- bare Ru(0001), surface Ru atom (bonded to H and 9 Ru; level with the adsorbate-free surface's top heavy atom; one of 4 alike) beside reacted H2Se (split into Se (on Ru) and 2 × H (on Ru)), coverage 0.99 per nm²: RPBE ΔSCF on r2SCAN+rVV10 geometries (remark: its lab check passed, but had no case like this; other products may be lower) Ru 3d5/2 binding energy (referenced to the Fermi level, calibrated to one measured line) 279.69 eV, ruthenium 3d5/2 core-electron binding energy shift (ΔCEBE) from the same level in the substrate -0.30 eV